Calculated properties

amorphous Si3N4 with 4.3 NH2 and 4.3 NH per nm², reaction [C2H2N3]* + Mo(CO)6 → [C2H2N3]Mo(CO)5* + CO at a full inhibitor layer of 1,2,4-triazole (bound by triazole + NH2* → C2H2N3* + NH3; 3.4 per nm²), less one molecule per cell,, 1.16 nm² cell by r2SCAN+rVV10 (remark: one patch of a glass that a learned potential made; the slab has a lower form) -> d(Mo–N) of the reacting pair at the TS 2.94 Å, d(Mo–C) of the reacting pair at the TS 2.87 Å